Crystal	Space group	System	Method	Calculated band gap [eV]
Ga3N6Sc2Y	P-3m1	on the lattice of YSc2Al3N6	GGA-PBEsol	0.27
In3GaAlP5	Cm	at 4 GPa	r2SCAN+D3(BJ)-ATM	1.70